DFT results

r2SCAN predicts that orthorhombic Li4VN3 [Ibca, #73] has a V/N of 9 Å³/atom.